Computed values

- AlN, tungsten atom occupying an aluminum lattice site (W_Al), charge 0, spin 3/2, about Cs symmetry, nucleus: Al with 4 N at 1.87 to 1.90 Å, 3.1 Å from the atom with the most spin, mean of 2 alike: HSE06 (remark: the ground state is unsure) ²⁷Al C_Q 3.60 MHz, η_Q 0.82, Voronoi spin population of the atom 0.010 electrons, s-orbital spin population in the atom's PAW sphere 0.003 electrons, net p-electron spin within the atom's projector augmented-wave sphere 0.003 electrons, d contribution to the site's PAW-sphere spin magnetisation 0.002 electrons
- corundum (Al2O3), carbon–germanium defect pair (C_Al–Ge_Al), charge +1, spin 1/2, about C3 symmetry, nucleus: Al with 6 O at 1.82 to 2.16 Å, 2.99 Å from the atom with the most spin, mean of 3 alike: PBEsol on HSE06 geometries ²⁷Al C_Q 4.85 MHz, Voronoi spin population of the atom 0.004 electrons